With TASK, we obtain for Ga-site Ge (4-fold site) in CaCoGa₄ (Cmcm) (12.5% Ge doping) a density of states within about 0.4 eV of the Fermi level of 0.391 states/eV per atom.